Simulation summary

Within r²SCAN, SrMgZnSn2 (I-4m2) is found to have a 400–700 nm absorption cross section per volume of a sphere in water in the small-particle limit of 11 μm²/μm³ and a 700–1350 nm absorption cross section per volume of a sphere in water in the small-particle limit of 3.6 μm²/μm³.
InPO4·H2O (P-1) was studied in HSE, where its calculated lowest direct bandgap equals 5.68 eV and its calculated band-gap energy (incl. SOC) equals 5.53 eV.
Within r²SCAN, GdPt2In (P63/mmc) is found to have a closest Pt–In contact distance of 2.76 Å and a closest Gd–Pt contact distance of 3.01 Å.
Within r²SCAN, Sr2Zn6Si3 (P-62m) is found to have a mean atoms-in-molecules (AIM) basin volume for Sr of 18.3 Å³, a mean atoms-in-molecules (AIM) basin volume for Zn of 17.2 Å³ and a mean atoms-in-molecules (AIM) basin volume for Si of 23.6 Å³.